{"formula": "marcasite-type RuAs2", "xc": "DFT (r2SCAN)", "hole mass (along a) [m_e]": 0.35, "hole mass (along b) [m_e]": 0.41, "hole mass (along c) [m_e]": 0.41}
{"formula": "Co2AgCs3Br8", "sg": "P-3m1", "xc": "r²SCAN+U+rVV10", "hole mass (in the ab plane) [m_e]": 1.4, "hole mass (along c) [m_e]": 49}
{"formula": "C16H15ClN4O2", "sg": "P-1", "xc": "r²SCAN+rVV10", "hole mass (at 4° from [11−1]) [m_e]": 3.2, "hole mass (at 25° from [1−11]) [m_e]": 40}
{"formula": "NpAg2Br5", "sg": "P1", "xc": "r²SCAN+rVV10", "hole mass (at 4° from a) [m_e]": 4.3, "hole mass (at 7° from [1−1−1]) [m_e]": 12, "hole mass (at 6° from [01−1]) [m_e]": 49}
{"formula": "BaTeF6", "sg": "C2/m", "xc": "DFT (r2SCAN)", "hole mass (along b) [m_e]": 1.3, "hole mass (along c) [m_e]": 1.4, "hole mass (normal to the bc plane) [m_e]": 1.4}
{"formula": "MgScGaO4", "sg": "Imma", "xc": "DFT (r2SCAN)", "hole mass (along a) [m_e]": 1.1, "hole mass (along c) [m_e]": 2.1, "hole mass (along b) [m_e]": 7.2}
{"formula": "PaRb5O5", "sg": "C2/c", "xc": "DFT (r2SCAN)", "hole mass (at 8° from [10−1]) [m_e]": 1.7, "hole mass (at 19° from [101]) [m_e]": 7.0, "hole mass (along b) [m_e]": 17}
{"formula": "ZrS2", "sg": "C2/m", "xc": "DFT (r2SCAN)", "hole mass (at 7° from c) [m_e]": 0.64, "hole mass (along b) [m_e]": 1.1, "hole mass (at 7° from the normal to the bc plane) [m_e]": 1.2}
{"formula": "Sb2Se3", "sg": "P21/m", "xc": "r²SCAN+rVV10", "hole mass (at 7° from the normal to the ab plane) [m_e]": 0.10, "hole mass (along b) [m_e]": 0.12, "hole mass (at 7° from a) [m_e]": 2.4}
{"formula": "PuScCaO6", "sg": "P-31c", "xc": "DFT (r2SCAN)", "hole mass (in the ab plane) [m_e]": 6.3, "hole mass (along c) [m_e]": 2.2}
{"formula": "C6H10Br4FeN2", "sg": "P2_1/m", "xc": "r²SCAN+rVV10", "hole mass (along b) [m_e]": 8.8}
{"formula": "VRb3Br6", "sg": "P2_1/c", "xc": "r²SCAN+U+rVV10", "hole mass (at 10° from a) [m_e]": 7.0, "hole mass (along b) [m_e]": 16, "hole mass (at 10° from the normal to the ab plane) [m_e]": 24}
{"formula": "C12H18N4Se2", "sg": "C2/c", "xc": "r²SCAN+rVV10", "hole mass (at 19° from c) [m_e]": 1.4, "hole mass (at 19° from the normal to the bc plane) [m_e]": 3.0, "hole mass (along b) [m_e]": 4.1}
{"formula": "CsCuThSe3", "sg": "Cmcm", "xc": "r²SCAN+rVV10", "hole mass (along a) [m_e]": 0.52, "hole mass (along c) [m_e]": 2.2, "hole mass (along b) [m_e]": 20}
{"formula": "LaKSiTe4", "sg": "P2_1", "xc": "r²SCAN+rVV10", "hole mass (along b) [m_e]": 0.25, "hole mass (at 8° from the normal to the bc plane) [m_e]": 2.4, "hole mass (at 8° from c) [m_e]": 7.2}
{"formula": "PaCrMgO6", "sg": "C2", "xc": "DFT (r2SCAN)", "hole mass (at 15° from [101]) [m_e]": 2.0, "hole mass (along b) [m_e]": 3.8, "hole mass (at 13° from [10−1]) [m_e]": 10}
{"formula": "ZnO", "sg": "P63mc", "measured": "ZnO (wurtzite, P63mc): hole mass = 0.59 m_e (in the basal plane, B valence band), hole mass = 0.59 m_e (along c, 300 K)", "xc": "DFT (r2SCAN)", "hole mass (in the ab plane) [m_e]": 1.8, "hole mass (along c) [m_e]": 2.5}
{"formula": "K2AuPO4", "sg": "P21/m", "xc": "DFT (r2SCAN)", "hole mass (along b) [m_e]": 0.18}
{"formula": "Fe2EuCl8", "sg": "P2/c", "xc": "r²SCAN+U+rVV10", "hole mass (along c) [m_e]": 39}
{"formula": "C18H26Lu2N2O20", "sg": "P-1", "xc": "r²SCAN+rVV10", "hole mass (at 19° from [110]) [m_e]": 10, "hole mass (at 22° from [1−11]) [m_e]": 29, "hole mass (at 4° from [1−1−1]) [m_e]": 49}
{"formula": "C14H16FeN2O6", "sg": "P21/c", "xc": "r²SCAN+rVV10", "hole mass (along a) [m_e]": 3.3, "hole mass (normal to the ab plane) [m_e]": 31, "hole mass (along b) [m_e]": 38}
{"formula": "KPSe2S", "sg": "Immm", "xc": "r²SCAN+rVV10", "hole mass (along a) [m_e]": 0.33, "hole mass (along c) [m_e]": 1.8, "hole mass (along b) [m_e]": 11}
{"formula": "MnGeO2", "sg": "P2_1", "xc": "r²SCAN+U+rVV10", "hole mass (at 4° from a) [m_e]": 1.2, "hole mass (along b) [m_e]": 1.3, "hole mass (at 4° from the normal to the ab plane) [m_e]": 3.6}
{"formula": "HgMnI3", "sg": "P-1", "xc": "r²SCAN+U+rVV10", "hole mass (at 11° from c) [m_e]": 1.3, "hole mass (at 9° from the normal to the bc plane) [m_e]": 4.3, "hole mass (at 11° from b) [m_e]": 6.1}
{"formula": "PtS2Cl6", "sg": "P-1", "xc": "r²SCAN+rVV10", "hole mass (at 4° from a) [m_e]": 1.1, "hole mass (at 21° from b) [m_e]": 12}
{"formula": "AgCu2ThCl8", "sg": "P-1", "xc": "r²SCAN+rVV10", "hole mass (at 12° from [1−11]) [m_e]": 9.8, "hole mass (at 20° from [111]) [m_e]": 23, "hole mass (at 4° from [10−1]) [m_e]": 50}
{"formula": "VZnO3", "sg": "P-1", "xc": "r²SCAN+U", "hole mass (at 16° from a) [m_e]": 3.0, "hole mass (at 17° from [1−10]) [m_e]": 9.8}
{"formula": "MoCrSr4O8", "sg": "C2/m", "xc": "r²SCAN+U", "hole mass (along [10−1]) [m_e]": 4.4, "hole mass (along b) [m_e]": 4.7, "hole mass (along [101]) [m_e]": 40}
{"formula": "GaO", "sg": "Imm2", "xc": "DFT (r2SCAN)", "hole mass (along b) [m_e]": 0.24, "hole mass (along c) [m_e]": 1.0, "hole mass (along a) [m_e]": 7.9}
{"formula": "C16H15", "sg": "P-1", "xc": "r²SCAN+rVV10", "hole mass (at 7° from b) [m_e]": 1.2, "hole mass (at 10° from the normal to the bc plane) [m_e]": 5.4, "hole mass (at 3° from the normal to the ab plane) [m_e]": 26}
{"formula": "Mo2NCl7", "sg": "P-1", "xc": "r²SCAN+U+rVV10", "hole mass (at 22° from a) [m_e]": 7.7, "hole mass (at 13° from the normal to the ac plane) [m_e]": 13, "hole mass (at 4° from [101]) [m_e]": 34}
{"formula": "MnZn2K2S4", "sg": "C2/m", "xc": "DFT (r2SCAN)", "hole mass (along b) [m_e]": 0.35}